reaction Co(Cp)* + H* → Co* + CpH* on Co/Si-terminated CoSi(100) | harmonic transition-state theory on r2SCAN+rVV10//rev-vdW-DF2 (remark: the same calculation in rev-vdW-DF2 missed its lab check on barriers; the energy of spin polarization is rev-vdW-DF2's; may be too high, as its change with spin is borrowed; the saddle is only one stage's, and another may be higher; DFT didn't follow the whole path; the slab's lower magnetic state isn't used) | log10 of the forward rate constant in s⁻¹ (200 °C, per site at unit coverages) -24.3 | log10 of the forward rate constant in s⁻¹ (300 °C, per site at unit coverages) -18.0 | log10 of the forward rate constant in s⁻¹ (400 °C, per site at unit coverages) -13.6 | log10 of the backward rate constant in s⁻¹ (300 °C, per site at unit coverages) -0.7
H2O(ads) → OH(ads) + H(ads) on Mo(110) at a F precoverage of 10.7 nm⁻², slab area 1.12 × 10⁻¹⁴ cm² per cell | harmonic transition-state theory on optB88-vdW//rev-vdW-DF2 (remark: the same calculation in rev-vdW-DF2 missed its lab check on clean surfaces' barriers; the layer has a lower arrangement that the search missed; the barrier may be too high, as the path starts above the reactants' lowest state) | log10 of the forward rate constant in s⁻¹ (200 °C) 4.7 | log10 of the forward rate constant in s⁻¹ (300 °C) 6.2 | log10 of the forward rate constant in s⁻¹ (400 °C) 7.3 | log10 of the backward rate constant in s⁻¹ (300 °C, per site at unit coverages) -2.5
F-transfer step from adsorbed CF3CO to the Rh(211) surface, CF3CO* → CF2CO* + F* | harmonic transition-state theory on rev-vdW-DF2 (remark: this method missed its lab check on barriers) | log10 of the forward rate constant in s⁻¹ (200 °C) 3.2 | log10 of the forward rate constant in s⁻¹ (300 °C) 4.8 | log10 of the forward rate constant in s⁻¹ (400 °C) 6.0 | log10 of the backward rate constant in s⁻¹ (300 °C, per site at unit coverages) -1.4
H-transfer step from adsorbed CH3CH2C(O)CHCHCHCH to the Ru(0001) surface, CH3CH2C(O)CHCHCHCH* → CH3CH2C(O)CHCHCHC* + H* | harmonic transition-state theory on r2SCAN+rVV10//rev-vdW-DF2 (remark: the same calculation in rev-vdW-DF2 missed its lab check on barriers) | log10 of the forward rate constant in s⁻¹ (200 °C) 9.8 | log10 of the forward rate constant in s⁻¹ (300 °C) 10.4 | log10 of the forward rate constant in s⁻¹ (400 °C) 10.8 | log10 of the backward rate constant in s⁻¹ (300 °C, per site at unit coverages) 6.4
decomposition of adsorbed CHCHC to adsorbed C2H2 and adsorbed atomic carbon over the Mo/N-terminated (001) surface of β-Mo2N | harmonic transition-state theory on RPBE//rev-vdW-DF2 (remark: the surface itself rearranges) | log10 of the forward rate constant in s⁻¹ (200 °C) 6.1 | log10 of the forward rate constant in s⁻¹ (300 °C) 7.2 | log10 of the forward rate constant in s⁻¹ (400 °C) 8.1 | log10 of the backward rate constant in s⁻¹ (300 °C, per site at unit coverages) -0.2
reaction Ru(Me-amd)2(CO)* → Ru(Me-amd)2* + CO* on Ru/Si-terminated CsCl-type RuSi(110), Me-amd: N,N'-dimethylacetamidinate | harmonic transition-state theory on rev-vdW-DF2 (remark: this method missed its lab check on barriers) | log10 of the forward rate constant in s⁻¹ (200 °C) 1.0 | log10 of the forward rate constant in s⁻¹ (300 °C) 3.2 | log10 of the forward rate constant in s⁻¹ (400 °C) 4.8 | log10 of the backward rate constant in s⁻¹ (300 °C, per site at unit coverages) -0.3
O-transfer step from adsorbed CH3C(CH3)(O)N to the Cu(111) surface, CH3C(CH3)(O)N* → CH3C(CH3)N* + O* | harmonic transition-state theory on r2SCAN+rVV10//rev-vdW-DF2 (remark: the same calculation in rev-vdW-DF2 missed its lab check on barriers) | log10 of the forward rate constant in s⁻¹ (200 °C) 11.5 | log10 of the forward rate constant in s⁻¹ (300 °C) 11.8 | log10 of the forward rate constant in s⁻¹ (400 °C) 12.0 | log10 of the backward rate constant in s⁻¹ (300 °C, per site at unit coverages) 4.1
the reaction Ir(CH3C(O)CC(CH3)O)* → Ir* + CH3C(O)CC(CH3)O* on Ir(211) | harmonic transition-state theory on RPBE//rev-vdW-DF2 (remark: no saddle, and the path may rise further) | log10 of the forward rate constant in s⁻¹ (200 °C) 11.5 | log10 of the forward rate constant in s⁻¹ (300 °C) 11.7 | log10 of the forward rate constant in s⁻¹ (400 °C) 11.8 | log10 of the backward rate constant in s⁻¹ (300 °C, per site at unit coverages) 6.0
elementary step Al(Me-AMD)I* → AlI* + Me-AMD* over the Al–Ni-terminated (110) surface of NiAl, Me-amd: N,N'-dimethylacetamidinate | harmonic transition-state theory on rev-vdW-DF2 (remark: this method missed its lab check on barriers; only an estimate, as no saddle converged) | log10 of the forward rate constant in s⁻¹ (200 °C) 5.8 | log10 of the forward rate constant in s⁻¹ (300 °C) 6.8 | log10 of the forward rate constant in s⁻¹ (400 °C) 7.5 | log10 of the backward rate constant in s⁻¹ (300 °C, per site at unit coverages) 12.2
IrH(PF3)3* → Ir(PF3)3* + H* on Al/Ir-terminated IrAl(110) | harmonic transition-state theory on RPBE//rev-vdW-DF2 | log10 of the forward rate constant in s⁻¹ (200 °C) 12.9 | log10 of the forward rate constant in s⁻¹ (300 °C) 12.9 | log10 of the forward rate constant in s⁻¹ (400 °C) 13.0 | log10 of the backward rate constant in s⁻¹ (300 °C, per site at unit coverages) 10.0
H-transfer step from adsorbed CH3N to the W(110) surface, CH3N* → CH2N* + H* | harmonic transition-state theory on rev-vdW-DF2 (remark: this method missed its lab check on barriers) | log10 of the forward rate constant in s⁻¹ (200 °C) 8.0 | log10 of the forward rate constant in s⁻¹ (300 °C) 8.8 | log10 of the forward rate constant in s⁻¹ (400 °C) 9.3 | log10 of the backward rate constant in s⁻¹ (300 °C, per site at unit coverages) 6.8
the reaction CH* → C* + H* on Si-terminated PtSi(011) (axes b < a < c) | harmonic transition-state theory on RPBE//rev-vdW-DF2 (remark: the surface itself rearranges) | log10 of the forward rate constant in s⁻¹ (200 °C) -8.9 | log10 of the forward rate constant in s⁻¹ (300 °C) -5.0 | log10 of the forward rate constant in s⁻¹ (400 °C) -2.3 | log10 of the backward rate constant in s⁻¹ (300 °C, per site at unit coverages) -0.4
the reaction H2* + Cl* → HCl* + H* on Al/Rh-terminated RhAl(110) | harmonic transition-state theory on RPBE//rev-vdW-DF2 | log10 of the forward rate constant in s⁻¹ (200 °C, per site at unit coverages) 0.8 | log10 of the forward rate constant in s⁻¹ (300 °C, per site at unit coverages) 3.0 | log10 of the forward rate constant in s⁻¹ (400 °C, per site at unit coverages) 4.5 | log10 of the backward rate constant in s⁻¹ (300 °C, per site at unit coverages) 8.0
loss of the N(CH3)2 ligand from Al(N(CH3)2)(C2H5)* to form Al(C2H5)* and N(CH3)2* on the Al-terminated (110) surface of Al3Ta | harmonic transition-state theory on r2SCAN+rVV10//rev-vdW-DF2 (remark: the same calculation in rev-vdW-DF2 missed its lab check on barriers) | log10 of the forward rate constant in s⁻¹ (200 °C) 2.7 | log10 of the forward rate constant in s⁻¹ (300 °C) 4.6 | log10 of the forward rate constant in s⁻¹ (400 °C) 6.0 | log10 of the backward rate constant in s⁻¹ (300 °C, per site at unit coverages) 9.4
splitting of chemisorbed Al(CH3)ClF into adsorbed Al(CH3)Cl and a fluorine adatom on Al-terminated Al3Ti(110) | harmonic transition-state theory on r2SCAN+rVV10//rev-vdW-DF2 (remark: the same calculation in rev-vdW-DF2 missed its lab check on barriers) | log10 of the forward rate constant in s⁻¹ (200 °C) 6.0 | log10 of the forward rate constant in s⁻¹ (300 °C) 7.2 | log10 of the forward rate constant in s⁻¹ (400 °C) 8.0 | log10 of the backward rate constant in s⁻¹ (300 °C, per site at unit coverages) 10.9 | log10 of the reaction probability per collision from the gas (300 °C) 0.0
splitting of chemisorbed CH2C(CH2)NH2 into adsorbed CH2C(CH2)NH and a hydrogen adatom on Si-terminated CoSi2(111) | harmonic transition-state theory on r2SCAN+rVV10//rev-vdW-DF2 (remark: the same calculation in rev-vdW-DF2 missed its lab check on barriers) | log10 of the forward rate constant in s⁻¹ (200 °C) 4.7 | log10 of the forward rate constant in s⁻¹ (300 °C) 6.1 | log10 of the forward rate constant in s⁻¹ (400 °C) 7.1 | log10 of the backward rate constant in s⁻¹ (300 °C, per site at unit coverages) 3.2
*SiH3N(C(CH3)(NCH3))(CH3) dissociation to *Me-amd + *SiH3 on the Ni termination of δ-Ni2Si(100) (unit cell with b < a < c), Me-amd: N,N'-dimethylacetamidinate | harmonic transition-state theory on r2SCAN+rVV10//rev-vdW-DF2 (remark: the same calculation in rev-vdW-DF2 missed its lab check on barriers; it probably has a faster way to split; only an estimate, as no saddle converged) | log10 of the forward rate constant in s⁻¹ (200 °C) 3.9 | log10 of the forward rate constant in s⁻¹ (300 °C) 5.5 | log10 of the forward rate constant in s⁻¹ (400 °C) 6.6 | log10 of the backward rate constant in s⁻¹ (300 °C, per site at unit coverages) 0.8 | log10 of the reaction probability per collision from the gas (300 °C) 0.0
SiCl3I* dissociation into SiCl3* and I* on the Si-terminated C49-TiSi2(021) surface (a < c < b) | harmonic transition-state theory on optB88-vdW//rev-vdW-DF2 (remark: the same calculation in rev-vdW-DF2 missed its lab check on barriers) | log10 of the forward rate constant in s⁻¹ (200 °C) 11.2 | log10 of the forward rate constant in s⁻¹ (300 °C) 11.5 | log10 of the forward rate constant in s⁻¹ (400 °C) 11.7 | log10 of the backward rate constant in s⁻¹ (300 °C, per site at unit coverages) -0.9 | log10 of the reaction probability per collision from the gas (300 °C) -0.9
reaction CH3CH(CH3)NC(CH3)(O)NCH(CH3)CH3* → iPr-amd* + O* on Co(0001), iPr-amd: N,N'-diisopropylacetamidinate | harmonic transition-state theory on r2SCAN+rVV10//rev-vdW-DF2 (remark: the same calculation in rev-vdW-DF2 missed its lab check on barriers) | log10 of the forward rate constant in s⁻¹ (200 °C) 7.8 | log10 of the forward rate constant in s⁻¹ (300 °C) 8.8 | log10 of the forward rate constant in s⁻¹ (400 °C) 9.5 | log10 of the backward rate constant in s⁻¹ (300 °C, per site at unit coverages) -0.2
MoO2I2(ads) → MoOI2(ads) + O(ads) on hexagonal MoSi2(10-11) (Si termination) | harmonic transition-state theory on optB88-vdW//rev-vdW-DF2 (remark: the same calculation in rev-vdW-DF2 missed its lab check on barriers; it probably has a faster way to split) | log10 of the forward rate constant in s⁻¹ (200 °C) 6.4 | log10 of the forward rate constant in s⁻¹ (300 °C) 7.6 | log10 of the forward rate constant in s⁻¹ (400 °C) 8.4 | log10 of the backward rate constant in s⁻¹ (300 °C, per site at unit coverages) 2.0 | log10 of the reaction probability per collision from the gas (300 °C) 0.0
Langmuir–Hinshelwood reaction of Ta(NH2)Cl3* with H* yielding Ta(NH2)Cl2* and HCl* on N-terminated epsilon-TaN(10-11) | harmonic transition-state theory on RPBE//rev-vdW-DF2 (remark: the saddle is mainly another motion than the bond's breaking; a reactant or product has no intact minimum) | log10 of the forward rate constant in s⁻¹ (200 °C, per site at unit coverages) -17.2 | log10 of the forward rate constant in s⁻¹ (300 °C, per site at unit coverages) -11.9 | log10 of the forward rate constant in s⁻¹ (400 °C, per site at unit coverages) -8.3
surface reaction SiI2N(C(CH3)(NCH3))(CH3)(ads) → Me-amd(ads) + SiI2(ads) on NiSi(111) (Ni/Si termination), Me-amd: N,N'-dimethylacetamidinate | harmonic transition-state theory on RPBE//rev-vdW-DF2 (remark: only an estimate, as no saddle converged) | log10 of the forward rate constant in s⁻¹ (200 °C) 7.4 | log10 of the forward rate constant in s⁻¹ (300 °C) 8.4 | log10 of the forward rate constant in s⁻¹ (400 °C) 9.0
the reaction CHCNCH* → CHNCC* + H* on Al/Co-terminated CoAl(110) | harmonic transition-state theory on RPBE//rev-vdW-DF2 | log10 of the forward rate constant in s⁻¹ (200 °C) 2.7 | log10 of the forward rate constant in s⁻¹ (300 °C) 4.6 | log10 of the forward rate constant in s⁻¹ (400 °C) 5.9 | log10 of the backward rate constant in s⁻¹ (300 °C, per site at unit coverages) 6.0